Computed values

Compound & Case & Functional & Remark & Binding energy (positive if bound) relative to 2 separate atoms of interstitial F 5.4 Å into the amorphous Al2O3 (Fermi level at the VBM of GaAs) [eV] & Binding energy (positive if bound) relative to 2 separate atoms of interstitial F 5.4 Å into the amorphous Al2O3 (Fermi level at mid-gap of GaAs) [eV] & Binding energy (positive if bound) relative to 2 separate atoms of interstitial F 5.4 Å into the amorphous Al2O3 (Fermi level at the CBM of GaAs) [eV] \\
\hline
V_O–2F complex near the Al$_{2}$O$_{3}$/As-terminated GaAs(001) interface & 1.8 Å deep in a-Al$_{2}$O$_{3}$ from interface 1 (top As-terminated (001) surface of GaAs) & DFT-r2SCAN & one site in one model; not checked against measurements & 2.71 & 1.86 & 1.01 \\